1. free-standing (110)-cut membrane of rutile-structured GeO₂ (P42/mnm) comprising 4 cationic layers, 2 by 1 cell, each surface having taken up 2 HCl for every 36 Å²: one-shot HSE06 on r2SCAN+rVV10 orbitals and geometries (remark: not checked against measurements) surface energy (mean of both faces, relative to the crystal and free HCl at 0 K) 0.14 J/m², energy relative to the bulk rutile (P42/mnm) phase and free HCl at 0 K 40.5 meV per cation, energy change from the bare film (per HCl taken up, negative if favorable) -0.986 eV
2. arsenic vacancy near the Al₂O₃/In₀.₅Ga₀.₅As(110) interface, site 9.1 Å inside In₀.₅Ga₀.₅As from interface 2, where the lower (110) face of In₀.₅Ga₀.₅As meets Al₂O₃, with 2 Ga and 2 In nearest neighbours: DFT-HSE06 (remark: one site in one model; a metastable level; this method missed its lab check) vertical level above valence band of In0.5Ga0.5As (charge +3 to +2) 0.55 eV, relaxation energy after the vertical transition (charge +3 to +2) 0.50 eV, vertical level above valence band of In0.5Ga0.5As (charge +2 to +3) -0.55 eV, relaxation energy after the vertical transition (charge +2 to +3) 0.60 eV, mass-weighted displacement ΔQ between the charge states (+3/+2) 9.9 amu^½ Å
3. trigonal Pt₂Al₃ (P3̄m1, No. 164), unsupported (101̄0) film with a thickness of 1.9 nm, made, 16 atomic layers, symmetric Al termination: DFT-r2SCAN density of states at the Fermi level 0.160 states/(eV atom)
4. Ga at a Σ = 5 (001) twist boundary in fcc Cu, optimal segregation site, A = 0.64 nm² per solute atom: DFT-r2SCAN shortest Ga-Cu distance from the solute 2.62 Å, Bader charge of the Ga solute 0.27 e, Voronoi volume of the Ga solute 13.3 Å³
5. interstitial H near the GeO₂/Ge(111) interface, 2.9 Å into Ge from interface 1, 1 Ge bonds at q = +1, 1 Ge bonds at q = -1: DFT-r2SCAN (remark: one site in one model; a metastable level in HSE06; its depth differs with its charge; the same calculation in HSE06 missed its lab check) transition level above valence band of Ge (+1/-1) 0.16 eV
6. amorphous In-Ga-Zn oxide (In:Ga:Zn = 1:1:2), Zn atom (bonded to 3 O; to 4 O without the defect; 2.18 Å from the defect) at an O vacancy holding one H (charge -1; as H on metal; the missing O was bonded to 1 In, 1 Ga and 2 Zn; nearest metals In at 1.7 Å, Zn at 2.1 Å, Zn at 2.2 Å, Ga at 2.6 Å and Ga at 3.5 Å): LAK on r2SCAN geometries (remark: such values missed their lab check; a learned potential made the glass; metals trap two of the electrons, and in HSE06 such forms are almost never as stable as charge +1; the sign means little, as η is near 1) quadrupole coupling C_Q of ⁶⁷Zn 17.2 MHz
7. isolated slab with 8 metal-atom layers built from bulk ferroelectric Pca21 ZrO₂ in the (101) orientation, c as polar axis, positive polar surface decorated with F⁻ and negative one with H⁺, areal density 1 per 37 Å² each: PBEsol on r2SCAN+rVV10 geometries (remark: not checked against measurements; the bare film is only metastable) energy change from the bare film (per pair of charges put on the faces, taking up HF, negative if favorable) -3.415 eV
8. bare Ir(111), band of the umbrella of CH3 bonded to Ga (2 modes per cell) at the reacting site after the step GaMe3 → GaMe2* + Me*, 1.0 nm² cell: DFT-PBEsol (remark: not checked against measurements; the product may have lower forms) infrared intensity (per cell, field normal to the surface) 4.7 km/mol